Calculated properties

Compound & Symmetry & Case & Theory & Remark & Result & experiment \\
\hline
K2CuP & Cmcm & neutral K vacancy, 32-atom cell & LDA & - & calculated maximum bandgap in the neighbourhood of the Fermi energy 1.105 eV; calculated gap between the highest occupied and lowest unoccupied levels 0.000 eV & - \\
monoclinic MoVPt$_{2}$Se$_{8}$ & P2 & - & HSE06 & doubtful & magnetization M 0.08 μ_B/atom & - \\
tetragonal TiTaRu$_{6}$ & P4/mmm & substitutional Ni on the Ru site (Ni$_{Ru}$) (next to 8 Ru and 4 Ti), 1 in 24 & r2SCAN & - & substitutional energy 0.08 eV & - \\
orthorhombic GaAl$_{2}$PSb$_{2}$ & Imm2 & (100)-oriented surface, 6.3 Å film & N12-SX & - & ionization energy 5.37 eV & - \\
Sc4Au2AgGa & R-3m & - & r2SCAN & - & lattice parameter a 4.784 Å; lattice parameter c 23.47 Å & - \\
trigonal Ga$_{4}$NP$_{2}$As & P3m1 & (11-20)-oriented surface, 3.7 Å film & PBEsol & - & ionization energy 5.65 eV & - \\
hexagonal Ta$_{2}$Mo$_{5}$C$_{3}$N$_{4}$ & P-6m2 & - & PBEsol & - & elastic tensor component C$_{33}$ 804.7 GPa; elastic tensor component C$_{44}$ 165.2 GPa; VRH Poisson's ratio 0.258 & - \\
Co11Pd3 & P3m1 & - & PBEsol & - & lattice parameter a 2.551 Å; lattice parameter c 28.44 Å & - \\
tetragonal SrCuGe & I4$_{1}$md & (100)-oriented surface, 8.6 Å film & r2SCAN & - & density of states within about 0.2 eV of the Fermi energy 0.535 states/eV per atom & - \\
tetragonal Y$_{2}$Ni$_{2}$Sn & P4/mbm & - & SevenNet-l3i5 (machine-learned potential) & - & E$_{f}$ -0.61 eV atom⁻¹ & - \\
trigonal SiTe & P-3m1 & substitutional I on the Te site (I$_{Te}$) (site 3 of 3), 1 in 24 & rVV10 & - & substitutional energy 0.08 eV & - \\
tetragonal Ir$_{3}$Zn & I4/mmm & substitutional Ga on the Zn site (Ga$_{Zn}$), 1 in 8 & r²SCAN+SOC & - & density of states within about 0.4 eV of the Fermi energy 0.581 states/eV per atom & - \\
LuTlS2 & R-3m & (11-20) surface, 5.8 Å film & r2SCAN & - & electron affinity χ 3.13 eV & - \\
tetragonal GeS$_{2}$ & P4$_{2}$/nmc & substitutional C on the Ge site (C$_{Ge}$), 1 in 8 & HSE06+D3(BJ) & - & calculated maximum bandgap in the neighbourhood of the Fermi energy 1.572 eV; calculated gap between the highest occupied and lowest unoccupied levels 1.572 eV & undoped GeS2 (phase not stated): band gap = 3.4 eV \\
tetragonal Rh$_{8}$Al & I4/mmm & - & vdW-DF2 & - & density of states within about 0.2 eV of the Fermi energy 1.506 states/eV per atom & - \\
cubic Mg$_{3}$SiTe & Pm-3m & - & PET-OMAD-S (machine-learned potential) & - & highest zone-center phonon frequency of the computed cell 468.7 1/cm & - \\